Calculations on Si–N bond cleavage by F⁻ in the silicon nitride cluster model SiF3-NHSiH3 in aqueous solution (6 further explicit waters, etchant at 1 mol/L, associative path) with ωB97M-V/SMD//B3LYP-D4 (remark: this method missed its lab check) yield a ΔG(separated reactants → reactant complex) at 25 °C of 9.4 kJ mol⁻¹, a Gibbs free energy change at 25 °C from the separated reactants to transition state 1 (Si-F bond-forming step) of 20.8 kJ mol⁻¹, a relative free energy ΔG of the adduct IM1 at 25 °C (separated reactants taken as zero) of -36.0 kJ mol⁻¹, a Gibbs energy at 25 °C of the second transition state, where the silicon–oxygen bond forms, referenced to infinitely separated reactants of -10.6 kJ mol⁻¹, a G_rel of intermediate 2 (adduct, 25 °C, reference: reactants at infinite separation) of -12.2 kJ mol⁻¹ and a TS3 free energy referenced to the free reactants (H transfer, 25 °C) of -0.4 kJ mol⁻¹.
Calculations on the aqueous HF + H3O⁺ etch step on an oxidized Mo nitride surface (cluster MoO2(OH)-NHMoO2OH, Mo-N bond broken) (3 further explicit waters, etchant at 1 mol/L, its parts already together, a path on which the metal first binds the new group) with ωB97M-V/C-PCM//B3LYP-D4 (remark: this method missed its lab check; includes the metal's uptake of water; the metal may hold too few waters; forms with a further bridge, which can be much lower, were left out) yield a ΔG(separated reactants → reactant complex) at 25 °C of -43.7 kJ mol⁻¹, a free energy of TS1 (Mo–F formation with H transfer) relative to the isolated reactants at 25 °C of -3.1 kJ mol⁻¹, a free energy at 25 °C of the intermediate with the bond unbroken and a new non-aqua ligand on the metal centre, relative to the isolated reactants of -85.2 kJ mol⁻¹, a relative free energy of TS2 at 25 °C (Mo-N cleavage, separated reactants taken as zero) of -48.2 kJ mol⁻¹ and a relative Gibbs energy of the post-reaction complex (25 °C, separated reactants as zero) of -144.8 kJ mol⁻¹.
Calculations on the Si–N bond-breaking reaction of the SiCN model cluster Si(CH2SiH3)(OH)2-NHSiH3 with HF and H3PO4 in water (3 further explicit waters, etchant at 1 mol/L, its parts already together, associative path) with ωB97M-V/C-PCM//B3LYP-D4 (remark: this method missed its lab check) yield a ΔG(separated reactants → reactant complex) at 25 °C of 32.7 kJ mol⁻¹, a free energy of TS1 (Si–F formation with H transfer) relative to the isolated reactants at 25 °C of 52.9 kJ mol⁻¹, a ΔG(separated reactants → intermediate adduct) at 25 °C of -0.2 kJ mol⁻¹, a relative free energy of TS2 at 25 °C (Si-N cleavage, separated reactants taken as zero) of 2.1 kJ mol⁻¹ and a relative Gibbs energy of the post-reaction complex (25 °C, separated reactants as zero) of -52.1 kJ mol⁻¹.
Calculations on NH3-mediated hydrolytic cleavage of the Si–Si bond of the silicon model cluster SiHF2-SiH3 in water (3 further explicit waters, etchant at 1 mol/L, associative path) with r2SCAN-D4/SMD//B3LYP-D4 (remark: this method missed its lab check) yield a ΔG(separated reactants → reactant complex) at 25 °C of 23.8 kJ mol⁻¹, a relative Gibbs free energy of TS1 (Si-O bond forming and 2 H transfers, 25 °C, separated reactants set to zero) of 15.9 kJ mol⁻¹, a relative free energy ΔG of the adduct IM1 at 25 °C (separated reactants taken as zero) of -25.7 kJ mol⁻¹, a ΔG(separated reactants → TS2) for Si–Si bond cleavage at 25 °C of 23.9 kJ mol⁻¹, a ΔG(separated reactants → Int2) at 25 °C, with the bond cleaved and a new substituent on the central atom of 8.5 kJ mol⁻¹ and a free energy at 25 °C of the third activated complex (2 hydrogen transfers) with the separated reactants taken as zero of 5.1 kJ mol⁻¹.
Calculations on the aqueous-phase H2O2 oxidation of the Si-Si bond in a Si(OH)3-Si(SiH3)(GeH3)2 cluster representing SiGe (3 further explicit waters, etchant at 1 mol/L, multistep oxidation) with ωB97M-V/SMD//B3LYP-D4 (remark: this method missed its lab check) yield a ΔG(separated reactants → reactant complex) at 25 °C of 13.2 kJ mol⁻¹, a free energy of TS1 (Si–O formation with H transfer) relative to the isolated reactants at 25 °C of 69.6 kJ mol⁻¹, a ΔG(separated reactants → intermediate adduct) at 25 °C of 69.6 kJ mol⁻¹, a ΔG‡ of TS2 measured from the separated reactants at 25 °C (Si–O formation with Si–Si and O–O scission and 2 H transfers) of 95.4 kJ mol⁻¹ and a relative Gibbs energy of the post-reaction complex (25 °C, separated reactants as zero) of -505.9 kJ mol⁻¹.
Calculations on the aqueous Si(OH)3-OSi(OH)2F + HF2⁻ reaction (Si–O cleavage, SiO2 cluster model) (3 further explicit waters, etchant at 1 mol/L, associative path) with ωB97M-V/SMD//B3LYP-D4 (remark: this method missed its lab check) yield a ΔG(separated reactants → reactant complex) at 25 °C of -1.9 kJ mol⁻¹, a Gibbs free energy change at 25 °C from the separated reactants to transition state 1 (Si-F bond-forming step) of 43.7 kJ mol⁻¹, a ΔG(separated reactants → intermediate adduct) at 25 °C of 15.4 kJ mol⁻¹, a ΔG_TS2 (Si-O breaking + H transfer, T = 25 °C, relative to the free reactants) of 21.3 kJ mol⁻¹ and a relative Gibbs energy of the post-reaction complex (25 °C, separated reactants as zero) of 3.0 kJ mol⁻¹.
Calculations on aqueous Si-O scission with F⁻ as the etching species (SiF3-OSi(OH)3 cluster for SiO2) (1 further explicit water, etchant at 1 mol/L, associative path) with DLPNO-CCSD(T)/CBS//B3LYP-D4 plus ωB97M-V/SMD solvation (remark: this method missed its lab check; with so few waters the separated reactants lie too high, so the etchant seems too reactive) yield a ΔG(separated reactants → reactant complex) at 25 °C of -17.5 kJ mol⁻¹, a Gibbs free energy change at 25 °C from the separated reactants to transition state 1 (Si-F bond-forming step) of -15.1 kJ mol⁻¹, a relative free energy ΔG of the adduct IM1 at 25 °C (separated reactants taken as zero) of -75.6 kJ mol⁻¹, a Gibbs energy at 25 °C of the second transition state, where the silicon–oxygen bond forms, referenced to infinitely separated reactants of -51.4 kJ mol⁻¹, a G_rel of intermediate 2 (adduct, 25 °C, reference: reactants at infinite separation) of -58.7 kJ mol⁻¹ and a ΔG‡ for Si-O cleavage with H transfer via TS3 measured from the separated reactants at 25 °C of 5.4 kJ mol⁻¹.
With ωB97M-V/SMD//B3LYP-D4, we obtain for the aqueous cleavage of the Si-O bond of SiH(SiH3)2-OH (a cluster model of silicon) by OH⁻ (3 further explicit waters, etchant at 1 mol/L, associative path) (remark: this method missed its lab check) a ΔG(separated reactants → reactant complex) at 25 °C of -13.7 kJ mol⁻¹, a Gibbs free energy change at 25 °C from the separated reactants to transition state 1 (Si-O bond-forming step) of 34.7 kJ mol⁻¹, a ΔG(separated reactants → intermediate adduct) at 25 °C of 12.3 kJ mol⁻¹, a ΔG_TS2 (Si-O breaking + H transfer, T = 25 °C, relative to the free reactants) of 34.5 kJ mol⁻¹ and a relative Gibbs energy of the post-reaction complex (25 °C, separated reactants as zero) of -14.1 kJ mol⁻¹.
With ωB97M-V/SMD//B3LYP-D4, we obtain for H2O2/HF oxidation of the Ge-H bond in the germanium cluster model GeH2(GeH3)-H, in water (3 further explicit waters, etchant at 1 mol/L, its parts already together, one-step oxidation) (remark: this method missed its lab check) a ΔG(separated reactants → reactant complex) at 25 °C of 23.5 kJ mol⁻¹ and a relative Gibbs energy of the post-reaction complex (25 °C, separated reactants as zero) of -342.6 kJ mol⁻¹.
Calculations on the breaking of the V-O bond in a cluster model of V2O5, VO(OH)2-OVO(OH)2, on reaction with HF in the aqueous phase (3 further explicit waters, etchant at 1 mol/L, a path on which the metal first binds the new group) with ωB97M-V/SMD//B3LYP-D4 (remark: this method missed its lab check; includes the metal's uptake of water; the metal may hold too few waters; forms with a further bridge, which can be much lower, were left out) yield a ΔG(separated reactants → reactant complex) at 25 °C of 29.8 kJ mol⁻¹, a ΔG of the first intermediate (bond unbroken, new non-aqua ligand on the metal) vs. separated reactants at 25 °C of 2.8 kJ mol⁻¹, a Gibbs energy ΔG of transition state 2 (transfer of hydrogen) relative to the infinitely separated reactants at 25 °C of 42.5 kJ mol⁻¹, a G(INT2) − G(separated reactants) at 25 °C (bond intact, new non-aqua ligand on the metal) of 21.3 kJ mol⁻¹ and a G(TS3, V-O breaking) − ΣG(isolated reactants) at 25 °C of 43.8 kJ mol⁻¹.
With ωB97M-V/SMD//B3LYP-D4, we obtain for the breaking of the Ga-As bond in a cluster model of GaAs, Ga(OH)2(H2O)-AsH2, on reaction with HF in the aqueous phase (6 further explicit waters, etchant at 1 mol/L, a path on which the metal first binds the new group) (remark: this method missed its lab check; includes the metal's uptake of water; the metal may hold too few waters) a ΔG(separated reactants → reactant complex) at 25 °C of -19.1 kJ mol⁻¹, a Gibbs free energy change at 25 °C from the separated reactants to transition state 1 (Ga-F bond-forming step) of 11.8 kJ mol⁻¹, a ΔG of the first intermediate (bond unbroken, new non-aqua ligand on the metal) vs. separated reactants at 25 °C of -28.8 kJ mol⁻¹, a TS2 free energy vs. free reactants (2 H transfers, 25 °C) of 45.7 kJ mol⁻¹, a G(INT2) − G(separated reactants) at 25 °C (bond intact, new non-aqua ligand on the metal) of -3.3 kJ mol⁻¹ and a relative Gibbs energy of the post-reaction complex (25 °C, separated reactants as zero) of -24.5 kJ mol⁻¹.
With PBE0-D3(BJ)/SMD//B3LYP-D4, we obtain for the aqueous cleavage of the Si-Si bond of SiH(OSiH3)2-SiH3 (a cluster model of silicon's native oxide) by OH⁻ with N(CH3)4⁺ (3 further explicit waters, etchant at 1 mol/L, its parts already together, associative path) (remark: this method missed its lab check) a ΔG(separated reactants → reactant complex) at 25 °C of 28.6 kJ mol⁻¹, a free energy of TS1 (Si–O formation with H transfer) relative to the isolated reactants at 25 °C of 32.0 kJ mol⁻¹, a relative free energy ΔG of the adduct IM1 at 25 °C (separated reactants taken as zero) of -5.1 kJ mol⁻¹, a ΔG(separated reactants → TS2) for Si–Si bond cleavage at 25 °C of 9.3 kJ mol⁻¹, a ΔG(separated reactants → Int2) at 25 °C, with the bond cleaved and a new substituent on the central atom of -18.1 kJ mol⁻¹ and a TS3 free energy referenced to the free reactants (H transfer, 25 °C) of -19.8 kJ mol⁻¹.